optB88-vdW run on monoclinic GeSi11 in Cm, monoclinic, +2.4% biaxial strain in the (001) plane finished: hole mass (harmonic mean over directions) = 0.195 m_e
GLLB-SC run on rhombohedral Hf3PtS8 in R-3m, rhombohedral finished: electron effective mass = 0.43 m_e
LDA run on rhombohedral B2NP in R3m, rhombohedral, +1% biaxial strain in the (0001) plane finished: energy relative to the unstrained cell = 2.834 meV/atom, mean in-plane stress, positive in tension = 5.182 GPa
GGA-PBE run on hexagonal MoRe3 in P-6m2, hexagonal finished: density of states within about 0.2 eV of the Fermi level = 1.039 states/eV per atom, mean Fermi velocity = 3.985 10⁵ m/s, energy relative to the Pmm2 structure = -5.15 meV/atom